First-principles data

orthorhombic caesium calcium bromide (space group Cmcm), (100) slab, 8.6 Å thick | HISS | theoretical lowest direct band-gap energy E_dir: 4.940 eV